DFT results

Formula  Space group  Functional  Longitudinal speed of sound in a polycrystal [km/s]  Transverse speed of sound in a polycrystal [km/s]  Elastic Debye temperature [K]
SeSnSr3  Pm-3m  GAM  3.561  2.137  203.2